Computed values

third intermediate in the aqueous cleavage of the Sn-O bond of SnF3-OSi(OH)3 (a cluster model of a silicate of Sn) by HF2⁻, 3 further explicit waters, etchant at 1 mol/L, a path on which the metal first binds the new group; at this point: with the bond whole and a new group other than water on the metal | B3LYP-D4/C-PCM | d(Sn–O) for the bond to the leaving group: 2.145 Å